DFT results

When AlHf₄P(310) surface (No. 124) is calculated with r²SCAN, the surface energy is 2.2 J/m2.

When Ga₃N₅Ra₃(100) surface (No. 15) is calculated with r²SCAN, the surface energy is 0.6 J/m2.

We ran r²SCAN on Cu₂GeSe₄Sr(011) surface (No. 40) (remark: may be polar) and found that its surface energy is 0.5 J/m2.

We ran r²SCAN on the (022̄1) facet of Sr₂GeO₄ (strontium orthogermanate) (No. 164) (remark: may be polar) and found that its surface energy is 1.1 J/m2.